First-principles data

r²SCAN gives an excess Ge atom in non-crystalline Ta2O5 (charge state 0, averaged over the lowest-energy site in each cell) (remark: this method missed its lab check; a learned potential made the glass) a distance between Ge and the closest atom of 1.94 angstrom.
r²SCAN predicts that Ge on Si's site at the Si core of the basal 30° Shockley partial in SiC (P63mc) (4H polytype, Burgers vector 1/3⟨1-100⟩, line along ⟨11-20⟩, glide plane (0001), core structure: glide set, with its core atoms paired along the line, one defect per 12.3 Å of line) has a nearest-neighbour distance of Ge in the bulk, charge state 0 of 1.95 angstrom, a Löwdin atomic charge on Ge in the bulk (q = 0) of 0.89 e and a bulk defect relaxation volume (q = 0) of 3.0 Å^3.